Calculated properties

A Si atom occupying a vanadium lattice site in rhodium orthovanadate (Cmcm) was studied in r²SCAN, where its acceptor-related photoluminescence bandwidth (room temperature) equals 0.30 eV and its Huang–Rhys parameter S of the defect center equals 1.8. N on O's site in Rb2Sn2O3 (R-3m) was studied in r²SCAN, where its acceptor-related photoluminescence bandwidth (room temperature) equals 0.36 eV and its Huang–Rhys parameter S of the defect center equals 6.3.